First-principles data

Formula & Symmetry & Case & Theory & Computed band gap [eV] \\
\hline
Al2C2MoNb3 & P3m1 & - & DFT-HSE06 & 0.0 \\
IrNi8Ta2 & C2/m & ε_biax = +0.75% in the (001) plane & r²SCAN+rVV10 & 0.0 \\